Calculated properties

r2SCAN+rVV10 predicts that a 3-atom Re cluster on bare β-Si3N4(0001) (lowest heaped or upright form) (remark: the surface is metastable, as it has a lower form) has a closest Re···Re contact within the cluster of 2.22 Å, a minimum distance to surface N atoms of 1.94 Å, a total Bader charge of the cluster of 0.90 e, a Σm_Hirshfeld over the cluster atoms (spin only) of 0.7 μB and a cluster–substrate binding energy excluding the relaxation of the detached cluster (positive = bound) of 11.21 eV.